Computed values

ωB97X-D3(BJ) gives the transition state of the gas-phase protolysis HfCl2F2 + HF → HfClF3 + HCl (singlet path) a Hf-Cl distance (breaking bond) of 2.63 Å, a Hf-Cl Mayer bond order (breaking bond) of 0.53, a H-F distance (breaking bond) of 1.22 Å, a H-F Mayer bond order (breaking bond) of 0.36, a Hf-F distance (forming bond) of 2.10 Å and a Hf-F Mayer bond order (forming bond) of 0.56.

HSE06+D3(BJ) predicts that interstitial hydrogen close to the interface of a-HfO$_2$ on 1L MoS$_2$ (0.4 Å into the monolayer MoS2 from interface 2, bonded to 1 O at charge +1, bonded to 1 S at charge -1) (remark: one site in one model; shallow levels aren't counted) has a stable charge across the gap of monolayer MoS2 of 1 e.

r²SCAN on r²SCAN+rVV10 geometries gives one Kr atom in Ta$_2$O$_5$ glass (at one cell's lowest site, centred 2.49 Å from the nearest atom of the undisturbed glass, closest contact Kr to O 2.79 Å) (remark: not checked against measurements; a learned potential made the glass) a solution energy (from the free gas, negative if bound) of 0.90 eV.

r2SCAN meta-GGA predicts that a Zn atom (bonded to 4 O; to 5 O without the defect; 2.14 Å from the defect) at an O vacancy (charge 0; the missing O was bonded to 3 In and 1 Zn; nearest metals In at 1.8 Å, Zn at 2.1 Å, In at 2.3 Å, In at 2.3 Å and Ga at 3.3 Å) in amorphous In-Ga-Zn oxide (In:Ga:Zn = 2:1:1) (remark: not checked against measurements; a learned potential made the glass; with the core hole its sign may differ) has an initial-state Zn 1s binding-energy shift (relative to its element's mean in the defect-free film) of 0.24 eV and an initial-state Zn 1s binding-energy shift (relative to the same atom without the defect) of 0.66 eV.

r2SCAN meta-GGA predicts that an O atom (bonded to 1 In, 1 Ga and 2 Zn; 3.30 Å from the defect) at an O vacancy holding one H (charge +1; as H on metal; the missing O was bonded to 1 Ga and 3 Zn; nearest metals Zn at 1.8 Å, Zn at 1.8 Å, Zn at 2.2 Å, Ga at 2.7 Å and Zn at 3.3 Å) in amorphous phase of In-Ga-Zn-O with 1:1:2 cation stoichiometry (remark: such values missed their lab check; a learned potential made the glass) has a quadrupole coupling C_Q of ¹⁷O of 2.87 MHz and a field-gradient asymmetry η of 0.36.

r2SCAN meta-GGA gives Mn substituting for Al at the coincidence interface of RuAl(110) with Ta-terminated WC-type TaN(0001) (substituting for Al 3.2 Å from the interface plane, one solute atom per 1.51 nm², matched at 6:10 surface cells, rotated by 24.7°, TaN strained by 1.6% and -0.5%) (remark: not checked against measurements; an idealized interface, with no sites tried inside the TaN) a segregation energy from a substitutional site in bulk RuAl (negative if bound) of -0.08 eV.

rev-vdW-DF2 gives adsorbed CH$_3$CH$_2$CH$_2$C on Rh(100) a shortest bond from adsorbate C to surface Rh of 2.10 Å and a longest C-C bond length within the adsorbate of 1.54 Å.

RPBE//rev-vdW-DF2 predicts that CH$_3$C(CH$_3$)C(CH$_3$)CH$_3$* → CH$_3$C(CH$_2$)C(CH$_3$)CH$_3$* + H* on Al/Ru-terminated RuAl(110) (remark: the reactant is unbound in this method, so this means little) has an activation barrier from the adsorbed reactant of 0.41 eV.

r2SCAN meta-GGA predicts that an O atom (bonded to 2 In and 1 Ga; 2.69 Å from the defect) at interstitial H (charge +1; as a hydroxyl; nearest metals Ga at 2.2 Å, Ga at 2.4 Å, Ga at 2.5 Å, In at 2.9 Å and Ga at 3.3 Å) in amorphous In-Ga oxide (In:Ga = 1:2) (remark: such values missed their lab check; a learned potential made the glass) has a quadrupole coupling C_Q of ¹⁷O of 5.99 MHz and a field-gradient asymmetry η of 0.21.

r²SCAN+rVV10 gives the clean InP(110) surface after uptake of 12.2 Br atoms/nm² (1.47 nm² cell) (remark: a rebuilt layer, which a real surface needn't reach; this method missed its lab check on level shifts) a shift of the vacuum level from the unmodified surface (against the potential deep in the slab) of 1.02 eV.

LAK on r²SCAN geometries predicts that an O atom (bonded to 2 Ga and 1 Zn; 2.61 Å from the defect) at two interstitial H from a split H2 (charge 0; as one H on metal and a hydroxyl; the metals nearest to either H are Ga at 1.6 Å, Ga at 2.4 Å, Ga at 2.5 Å, Zn at 2.8 Å and Ga at 3.0 Å) in Ga-Zn-O in the amorphous phase (Ga:Zn at. ratio 5:1) (remark: such values missed their lab check; a learned potential made the glass) has a quadrupole coupling C_Q of ¹⁷O of 3.52 MHz.

harmonic transition-state theory on optB88-vdW//rev-vdW-DF2 predicts that the TaI$_5$* → TaI$_4$* + I* step on Al-terminated Al$_3$Ta(110) at a CH$_3$CH(CH$_2$)CH$_3$ precoverage of 3.6 nm⁻² (1.4 nm² cell) (remark: the same calculation in rev-vdW-DF2 missed its lab check on clean surfaces' barriers; the layer rearranges into a higher form than its reference, and a lower one may exist; may be too fast, as any rise to the separated fragments isn't counted) has a log10 of the forward rate constant in s⁻¹ (200 °C) of 12.3, a log10 of the forward rate constant in s⁻¹ (300 °C) of 12.4 and a log10 of the forward rate constant in s⁻¹ (400 °C) of 12.4.